First-principles data

formula; space group; case; lab value; theory; remark; result
Cd₂Mg₅O₇; I4/mmm; -; -; GGA-PBE; -; mh* (harmonic average over directions) 0.684 m₀
GaScY₂N₄; P4mm; -; -; WC; -; mh* (harmonic average over directions) 0.354 m₀
AlB5N6; Amm2; -; -; PBE+D3(BJ); doubtful; mh* (harmonic average over directions) 1.125 m₀
VTaO₅; Pmm2; +1.5% shear, axes [010] and [001]; -; LDA; -; mh* (harmonic average over directions) 2.309 m₀
TaInCl₈; P2; -; -; LDA; doubtful; mh* (harmonic average over directions) 3.275 m₀
lead indium tantalate; Pmm2; -; -; rev-vdW-DF2; doubtful; mh* (harmonic average over directions) 0.729 m₀
rutile (titania); -; +1.5% (001) biaxial strain, out-of-plane dimension fixed; unstrained TiO2 (anatase, I41/amd): hole mass 0.8 m_e; r²SCAN; -; "mh* (harmonic average over directions) 3.644 m₀; E_strain 6.768 meV per atom; average in-plane normal stress (+ tensile, − compressive) 6.648 GPa"
phenacite-type germanium(IV) nitride; -; +1.5% (0001) biaxial strain; -; GGA-PBEsol; doubtful; "mh* (harmonic average over directions) 3.278 m₀; E_strain 6.500 meV per atom"